Simulation summary

1. IrAsS (Pca2₁), carriers: electrons, per-atom: 0.1: r2SCAN meta-GGA T_c at 0.1 e/atom electron doping (r2SCAN) 2.4 K, anisotropic T_c at a doping of 0.1 electrons per atom (r2SCAN) 3.3 K, r2SCAN λ_ep at 0.1 e⁻/atom doping 0.48, r2SCAN logarithmically averaged phonon energy ħω_log with 0.1 added electrons per atom 22.9 meV